Simulation summary

Calculations on neutral antisite silver on the palladium sublattice in Sr-Pd-Ag compound SrPdAg₄ (P6̄m2) (simulation box of 36 atoms) with HSE06 yield a density of states within about 0.4 eV of the Fermi energy of 0.276 states/eV per atom. With r2SCAN+rVV10, we obtain for silver at the platinum position in Co-Pt-Ni-Al compound CoPtNiAl₃ (P4/mmm) (1 out of 8) a substitutional energy of 1.87 eV. Calculations on tellurium at the bromine position in Cs₂TaBrI₅ (I4mm) (1 out of 4) with PBEsol yield a density of states within about 0.4 eV of the Fermi energy of 0.626 states/eV per atom. With HSE06, we obtain for silicon at the platinum position in B20 PtAl (Si doping level: 3.12%) a density of states within about 0.4 eV of the Fermi energy of 0.119 states/eV per atom. Calculations on Mn substituting for Bi in Au6GeBi2 (P-3) (1 in 6) with WC (remark: doubtful: it includes the strain energy of another functional's geometry) yield a substitutional energy of 0.72 eV. With PBEsol, we obtain for the (112̄0) surface of Mg₂Cd₃S₄Te (R3m) (film thickness 4.2 Å) an EA of 3.64 eV. Calculations on the (100) surface of Ca₂CdAsSb (Cmc2₁) (film thickness 4.4 Å) with TASK yield an E_vac − E_VBM of 3.46 eV. Calculations on WGeAs (C2/m) with HISS yield a theoretical band gap of 0.00 eV.